First-principles data

r²SCAN predicts that HfZr2Mn9 intermetallic [No. 156] has an average Bader volume of Hf of 16.2 Å^3, an average Bader volume of Zr of 15.5 Å^3 and an average Bader volume of Mn of 16.0 Å^3.